{"compound": "La2Ir4AsP3", "space_group": "P-4m2, #115", "system": "substitutional Ge impurity at the As site, on 1 of 4 sublattice sites", "method": "vdW-DF3-opt1", "remark": "doubtful: it includes the strain energy of another functional's geometry", "substitution energy [eV]": -0.11}
{"compound": "intermetallic Zr2Ti3Ir", "space_group": "R-3m, #166", "system": "substitutional Hf impurity at the Zr site, on 1 of 8 sublattice sites", "method": "DFT-PBEsol", "substitution energy [eV]": 0.06}